First-principles data

transition state in the aqueous cleavage of the Si-O bond of Si(C(CH3)3)(CH3)2-OSiH3 (a cluster model of a silylated oxide or low-k film) by acid hydrolysis with H3O⁺, 3 further explicit waters, etchant at 1 mol/L, direct path with no adduct; at this point: Si-O forms, Si-O breaks and H transfer; B3LYP-D4/C-PCM; interatomic distance r(Si-O) for the bond to the departing group: 1.904 Å; magnitude of the unstable-mode frequency: 102 cm-1; incipient Si–O bond length: 2.317 Å; angle θ between the incipient bond and the bond to the leaving group (LG): 168 deg
the first transition state in the aqueous cleavage of the Si-O bond of Si(OSiH3)(OH)2-OSiH3 (a cluster model of SiO2) by acid hydrolysis with H3O⁺, 4 further explicit waters, etchant at 1 mol/L, associative path; at this point: Si-O forms; B3LYP-D4/C-PCM; interatomic distance r(Si-O) for the bond to the departing group: 1.652 Å; magnitude of the unstable-mode frequency: 86 cm-1; incipient Si–O bond length: 2.229 Å; angle θ between the incipient bond and the bond to the leaving group (LG): 80 deg